| compound | symmetry | case | method | remark | atomic volume [A^3/atom] |
|---|---|---|---|---|---|
| MgCoO2 (magnesium cobalt oxide) | Cm | -0.5% isotropic strain within the (100) plane | MACE-MPA-0 (machine-learned potential) | - | 12.2 |
| SnCSi6 | R3m | +0.5% isotropic strain within the (0001) plane | GFN1-xTB (tight binding) | - | 19.9 |
| Ru3Ir intermetallic | Pmm2 | +1.5% isotropic strain within the (010) plane | GGA-PBEsol | - | 13.8 |
| PI3 | R-3 | - | r2SCAN+D3(BJ) | doubtful | 39.6 |